Calculated properties

We ran r2SCAN with semicore states on a Ga atom (bonded to 5 O at 1.85 to 2.00 Å) in amorphous InGaZnO4 with a low mass density of 4.75 g cm⁻³ (quenched, defect-free, sample ID 1) (remark: such values missed their lab check; a learned potential made the glass) and found that its ⁷¹Ga QCC (C_Q) is 19.2 MHz. We ran r2SCAN with semicore states on a Ga atom (bonded to 4 O at 1.82 to 1.90 Å) (the higher in coupling of 2 such) in amorphous Ga2O3 (a-Ga2O3) (quenched, defect-free, sample ID 1) (remark: such values missed their lab check; a learned potential made the glass) and found that its ⁷¹Ga QCC (C_Q) is 18.6 MHz.